formula; case; functional; remark; mean Cl-Hf ICOHP (added Cl bonded to 1 Hf) [eV]; mean Cl-Hf bond order ICOBI (added Cl bonded to 1 Hf)
initially clean monoclinic HfO2(-111) with 5.3 HCl per nm² adsorbed; in-plane supercell area: 1.31 nm2; r2SCAN+rVV10; "a rebuilt layer, which a real surface needn't reach; from a provisional projection"; -3.87; 0.60